Calculated properties

formula	method	remark	reaction energy (electronic) [eV]	reaction free energy at 200 °C with each gas at 1 bar [eV]	reaction free energy at 300 °C with each gas at 1 bar [eV]	reaction free energy at 400 °C with each gas at 1 bar [eV]
reaction 1/3 [CuCl]3(g) + 1/2 SiH4(g) → Cu(s) + 1/2 SiCl2(g) + H2(g)	rev-vdW-DF2	this method missed its lab check, putting depositions too far uphill	-0.33	-0.73	-0.81	-0.88